Simulation summary

Cl6GeK2Zn (R3); DFT (r2SCAN) (remark: doubtful: two programs disagree under PBEsol); volume: 31.8 Å³ per atom